{"formula": "trigonal CdBe7S5Se3", "sg": "P3m1", "case": "biaxial ε_∥ = +1%, (0001) plane", "xc": "r2SCAN", "total (electronic + ionic) dielectric constant": 8}
{"formula": "cubic YOH", "sg": "F-43m", "xc": "r2SCAN", "total (electronic + ionic) dielectric constant": 15}
{"formula": "Na3SbSe4", "sg": "I-42m", "xc": "PBEsol", "total (electronic + ionic) dielectric constant": 7}
{"formula": "rhombohedral YGaCO", "sg": "R-3m", "xc": "r2SCAN", "total (electronic + ionic) dielectric constant": 19}
{"formula": "hexagonal CsIrSe2", "sg": "P63/mmc", "case": "using the CsIrS2 cell parameters", "xc": "SOGGA11", "remark": "doubtful", "total (electronic + ionic) dielectric constant": 12}
{"formula": "tetragonal Zn2GeSiN4", "sg": "I-4", "xc": "r2SCAN", "total (electronic + ionic) dielectric constant": 10}
{"formula": "orthorhombic Li2SnO3", "sg": "Cmmm", "xc": "PBEsol", "total (electronic + ionic) dielectric constant": 12}
{"formula": "NaInSiO4", "sg": "I-4", "xc": "PBEsol", "total (electronic + ionic) dielectric constant": 6}
{"formula": "monoclinic Ca2V2O7", "sg": "C2/m", "xc": "PBEsol", "total (electronic + ionic) dielectric constant": 9}
{"formula": "chalcopyrite LiInTe2", "xc": "PBEsol", "total (electronic + ionic) dielectric constant": 10, "experiment": "static permittivity = 7.9 (tetragonal)"}
{"formula": "orthorhombic Ba2SrO3", "sg": "Cmcm", "case": "at a pressure of 4.5 GPa", "xc": "PBEsol", "total (electronic + ionic) dielectric constant": 18}
{"formula": "monoclinic Sr2AlTaO6", "sg": "C2/m", "xc": "PBEsol", "total (electronic + ionic) dielectric constant": 24, "experiment": "Sr(Al0.5Ta0.5)O3 (alloy, perovskite, Fm-3m): static permittivity = 12 (ceramic, microwave frequency)"}